| compound | symmetry | functional | remark | energy of mixing from Li2O and Rb2O in the Fm-3m structure [meV/atom] |
|---|---|---|---|---|
| Rb7LiO4 | P-43m | MACE-MPA-0 (machine-learned potential) | doubtful: the cell and its end members may not have kept one structure | 141.3 |
| ordered Rb0.25Li1.75O | No. 215 | LDA | doubtful: it includes the strain energy of another functional's geometry | 293.7 |